Calculated properties

SevenNet-0 (machine-learned potential) gives Mn₆PbGe [P-6m2, #187] a bulk modulus of 141 GPa.
SevenNet-l3i5 (machine-learned potential) gives Pd₂PtNi₅ [P4/mmm, #123] a bulk modulus of 186 GPa.